Simulation summary

Compound  Symmetry  Case  Functional  Result
Co2ScAl3O8  R-3m  -  r²SCAN+U  max. atomic moment 2.51 μ_B; magnetic polarization J 0.00 T; min(E_non-FM) − EFM -9 meV per magnetic atom
BeZnSi2As4  Pc  -  DFT-r2SCAN  average volume per atom 20.2 Å³ per atom
Rh2SnAs  Pmn21  -  r²SCAN+rVV10  calculated band gap Eg 0.00 eV
ScAg5  P-62m  -  DFT-r2SCAN  total magnetic moment per atom 0.00 μB/atom
Ba3GaN3  Cmcm  neutral N vacancy (V_N), N-rich  DFT-r2SCAN  defect formation energy 0.87 eV
Ag11MnGeAs3Se16  Cm  -  r²SCAN+rVV10  average volume per atom 24.7 Å³ per atom
Li2PdZn  F-43m  (111) facet, sites: 1  RPA, on RPBE's structures  adsorption energy ΔE_ads of H at the random-phase approximation (RPA) level -0.19 eV
Pb3Mg2Nb4O18  P2_1  -  DFT-r2SCAN  average volume per atom 12.3 Å³ per atom
zinc hexafluorozirconate  R-3  -  DFT-HSE06  calculated smallest direct band-gap energy Eg,dir 8.66 eV
Pd6Pt3AsTe17  P3m1  -  DFT-r2SCAN  average volume per atom 24.8 Å³ per atom
silver antimonate  Fd-3m  -  DFT-r2SCAN  mass per unit volume 6.78 g/cm³; energy relative to the most stable decomposition products -54 meV per atom; cohesive energy per atom 3.94 eV per atom
Sr5Ag6Hg(AsO4)6  P-1  -  r²SCANh  average volume per atom 14.9 Å³ per atom
orthorhombic calcium zirconate  -  -  DD-RSH-CAM with spin-orbit coupling  calculated band gap Eg 6.96 eV
NiCo3Ge6Te6  R-3  (11-20) facet  DFT-r2SCAN  surface energy per unit area 0.78 J/m^2
Mn9Cu2Al5  R-3m  -  DFT-r2SCAN  total magnetic moment per atom 0.55 μB/atom
CaYSc2SiAs  P4/nmm  -  DFT-r2SCAN  modulus of elasticity in shear 46 GPa; E-modulus 114 GPa